Calculated properties

compound, space group, system, theory, remark, CBM effective mass [m₀]
Pb2AlBiO6, "I4/m, tetragonal", -, WC, -, 1.12
C6H6S6, "P21/c, monoclinic", at 4.5 gigapascals, TASK, -, 1.40
Zn2Sb2O7, "C2/m, monoclinic", +1.2% uniaxial strain parallel to [001], r2SCAN, -, 0.29
Se2S, "C2, monoclinic", -, BLYP+D3, -, 0.23
Mg2Zn3S2O3, "P1, triclinic", -, r2SCAN, -, 0.25
OCl2, "I41/amd, tetragonal", -, vdW-DF2, -, 0.48
Na3LiS4, "Amm2, orthorhombic", -, vdW-DF3-opt2, doubtful, 0.68
Cs2NaScCl6 double perovskite, "Fm-3m, cubic", +1% biaxial strain parallel to (001), mBEEF, doubtful: the result may have an error that comes from the set-up or the analysis, 4.36
t-Se, -, +3% uniaxial strain parallel to [11-20], vdW-DF2, -, 0.21
C5Cl3MnO5Sn, "P21/c, monoclinic", +2% biaxial strain parallel to (001), HSEsol, -, 1.71
LaAlP2O6, "R-3m, rhombohedral", -, PBEsol, doubtful, 6.48
C4H7I2NSe2, "Cc, monoclinic", -, PBEsol, doubtful, 3.20
C10H20MgO12, P-1, at 0.5 GPa, HSE06+D3(BJ), -, 1.98
RbAgCdS2, "P2/c, monoclinic", -, LDA, -, 0.31
Al6N5As, "R3, rhombohedral", -, TASK, -, 0.29
In7GaSe4S4, "P3m1, trigonal", at 0.5 gigapascals, SCAN+rVV10, -, 0.18